DFT results

Task: estimate the rev-vdW-DF2 result for HfMoPb2S4 in P-6m2 (+3% uniaxial strain along [1-100]).
Answer: calculated E_gap 0.00 eV

Task: estimate the r²SCAN result for PbZrTe3 in P63/mmc (remark: doubtful).
Answer: mean density of states in a window of roughly ±0.2 eV centred on EF 0.402 states/eV per atom